First-principles data

HSE06 gives AlCr (space group Pm-3m, No. 221) (remark: not the ground state) a magnetization M of 1.5 Bohr magnetons per atom.

PBEsol predicts that AgCo3La2Si4 (space group C222, No. 21) has a ν_VRH of 0.277, a speed of sound (longitudinal, polycrystalline) of 5.583 km s⁻¹, a S-wave velocity of the polycrystalline material of 3.099 km s⁻¹ and a Debye temperature (elastic) of 403.7 K.

MACE-MPA-0 (machine-learned potential) predicts that PdAgC2 (space group R-3m) (remark: doubtful: it relaxed to a cell whose proportions differ from the given one's by over 8%) has a frequency of the lowest Γ-point optical mode (negative values denote imaginary frequencies) of 61.87 cm^-1.

HSE06+D3(BJ) predicts that Mo2S6Se2VW (space group P1, No. 1) has an electronic DOS in a window of about ±0.4 eV centered on the Fermi energy of 0.243 states/eV per atom and a formation energy referenced to the Cm phases of WMoS3Se and VMoS3Se of 2.262 meV atom⁻¹.

HSE06 gives Hf6InSc2 (space group Immm, No. 71) a calculated band gap of 0.0 eV.

r²SCAN gives Bi4HgPb2Zn (space group I-4, No. 82) a cell volume per atom of 38 Å3/atom.

HSE06 gives PdTiZr (space group P4/nmm, No. 129) (under biaxial strain of +0.8% in the (001) plane) a frequency of the lowest Γ-point optical mode (negative values denote imaginary frequencies) of 81.07 cm^-1.

r²SCAN gives AlN2Sc (space group R3m, No. 160) (under biaxial strain of -1% in the (11-20) plane) a c of 16.09 angstrom, a crystallographic density Dx of 3.373 g/cm³, a mean nearest-neighbour (NN) spacing of 1.935 angstrom, a min. Sc–1NN distance of 2.031 angstrom, a maximum distance from Sc to its first-shell neighbors of 2.127 angstrom and a strain perpendicular to the (11-20) plane of 0.760 %.

MS1 gives CaGeIr2Si (space group I4mm, No. 107) (under biaxial strain of +1% in the (100) plane) an electronic DOS in a window of about ±0.2 eV centered on the Fermi energy of 0.263 states/eV per atom, a strain-induced change in total energy of 2.840 meV atom⁻¹ and an average in-plane stress (σxx + σyy)/2 (tensile > 0) of 2.595 GPa.

PBEsol0 gives Cd3Mg2O6Zn (space group C2, No. 5) a cell volume per atom of 17 Å3/atom.

HSE06 gives wurtzite GeSi (P = 2 GPa) a frequency of the lowest Γ-point optical mode (negative values denote imaginary frequencies) of 74.17 cm^-1.

BLYP predicts that K4O6SSe (space group P3m1, No. 156) has a calculated band gap of 4.5 eV.

PET-MAD-S 1.6+D3(BJ) (machine-learned potential) predicts that BaLuO2Cl (space group P4mm) has a K0 of 53 GPa.

r²SCAN+SOC predicts that MoPt2W (space group P4/mmm, No. 123) (remark: doubtful: it includes the strain energy of another functional's geometry) has a ΔE relative to Pmm2 of 68.68 meV atom⁻¹.

r²SCAN predicts that Mg2LaSi2 (space group P4/mmm) has an electronic DOS in a window of about ±0.2 eV centered on the Fermi energy of 0.333 states/eV per atom, an orientationally averaged unscreened plasma frequency of 3.846 eV, an in-plane Drude plasma frequency of 4.231 eV, a mean ρ0 × λ over crystal directions of 22.64 10⁻¹⁶ Ω m² and a basal-plane resistivity scaling figure of merit (ρ0λ) of 19.03 10⁻¹⁶ Ω m².

HSE06 predicts that MgMo2O4 (space group Fd-3m, No. 227) has a formation energy per atom of -1.7 eV/atom.

LDA gives Ag2AlSc3 (space group P-3m1, No. 164) a formation energy per atom of -0.4 eV/atom.

PBEsol gives Hg2MgTe3 (space group I-4m2, No. 119) (remark: without LO-TO splitting) an ω_max(Γ) of 254 cm^-1.

EAM (force field) gives AlMoPd6 (space group P4/mmm, No. 123) a GH of 36.40 GPa, an E_VRH of 101.1 GPa, a second-order elastic constant C11 of 175.8 GPa, a second-order elastic constant C12 of 131.4 GPa, a second-order elastic constant C13 of 142.2 GPa and a second-order elastic constant C33 of 180.1 GPa.

PBEsol gives Al5P2Sb3 (space group Imm2) a K0 of 64 GPa.

r²SCAN gives FH3K2Mg (space group Immm, No. 71) (P = 3 GPa) a unit cell dimension a of 3.856 angstrom, a b lattice parameter of 3.985 angstrom, a c of 12.97 angstrom, a crystallographic density Dx of 2.075 g/cm³, a mean nearest-neighbour (NN) spacing of 2.148 angstrom and a min. F–1NN distance of 1.992 angstrom.

PBEsol gives ZrVW2 (space group P4/mmm) (on the lattice of NbVW2) an electronic DOS in a window of about ±0.2 eV centered on the Fermi energy of 1.100 states/eV per atom, an average Fermi velocity of 4.745 10⁵ m/s, an orientationally averaged unscreened plasma frequency of 7.722 eV, an in-plane Drude plasma frequency of 7.873 eV, a c-axis Drude plasma frequency of 7.410 eV and a mean ρ0 × λ over crystal directions of 5.079 10⁻¹⁶ Ω m².

PBEsol gives Pd2V3 (space group I4/mmm, No. 139) a frequency of the lowest Γ-point optical mode (negative values denote imaginary frequencies) of 102.6 cm^-1, a phonon-limited basal-plane resistivity at 300 K of 17.92 μΩ-cm, a phonon resistivity ρph parallel to c at T = 300 K of 35.88 μΩ-cm, an electron-phonon coupling constant λ of 0.399 and an electronic mean free path ℓ at 300 K of 5.255 nm.

PBEsol predicts that Al6AsP5 (space group P-4m2, No. 115) has a CBM effective mass of 0.31 mₑ.